Simulation summary

Task: estimate the PBE+D3(BJ) result for HfZrS4 (P-3m1) (at 2 GPa) (remark: doubtful).
Answer: average ε∞ 10.49